{"formula": "gillespite-type CaCrSi4O10", "case": "at 300 K", "xc": "r²SCAN+U", "frequency below which phonons contribute 50% of κ_L [cm^-1]": 101}
{"formula": "PdSO3", "sg": "P21/m", "case": "at 300 K", "xc": "r²SCAN+rVV10", "frequency below which phonons contribute 90% of κ_L [cm^-1]": 164}
{"formula": "Ba3MgSi2O8", "sg": "P-3", "case": "at 300 K", "xc": "DFT-r2SCAN", "frequency below which phonons contribute 50% of κ_L [cm^-1]": 96}
{"formula": "trigermanium tetranitride", "sg": "I-43d", "case": "at 600 K", "xc": "DFT-r2SCAN", "frequency below which phonons contribute 50% of κ_L [cm^-1]": 108, "frequency below which phonons contribute 90% of κ_L [cm^-1]": 265}
{"formula": "BaSrMgWO6", "sg": "F-43m", "case": "at 300 K", "xc": "DFT-r2SCAN", "frequency below which phonons contribute 50% of κ_L [cm^-1]": 125, "frequency below which phonons contribute 90% of κ_L [cm^-1]": 372}
{"formula": "dysprosium sesquioxide", "sg": "Ia-3", "case": "at 300 K", "xc": "DFT-r2SCAN", "frequency below which phonons contribute 50% of κ_L [cm^-1]": 47, "frequency below which phonons contribute 90% of κ_L [cm^-1]": 113}
{"formula": "lanthanum gallium garnet", "sg": "Ia-3d", "case": "at 600 K", "xc": "DFT-r2SCAN", "frequency below which phonons contribute 50% of κ_L [cm^-1]": 44, "frequency below which phonons contribute 90% of κ_L [cm^-1]": 101}